Crystal, Symmetry, Case, Functional, Remark, E_f [eV]
titanium orthosilicate (TiSiO₄), "C2/m, monoclinic", "neutral Ti vacancy, 36-atom supercell, referenced to the pure elements", DFT (PBEsol), doubtful: the cell isn't fully relaxed, 12.9